1. C4H8N2O4 (C2/m), +2.4% [100]/[010] shear strain: r2SCAN+D3(BJ) strain energy 0.186 meV/atom, tangential stress 0.262 GPa
2. F2 O3 Te2 (P-1): HSE06+D3(BJ) calculated band gap E_g 4.65 eV
3. Al2 Ni3 Pd1 Sc2 (P3m1): PET-OMat-S (machine-learned potential) elastic stiffness coefficient c44 43.99 GPa, Poisson's ratio (Hill) 0.324, isotropic aggregate V_P 5.578 km s⁻¹, transverse sound velocity v_t of the polycrystalline aggregate 2.846 km s⁻¹, θ_D^el 382.6 K
4. CaIn2I4 (C2/m): WC (remark: doubtful: it includes the strain energy of another functional's geometry) formation energy -1.09 eV atom⁻¹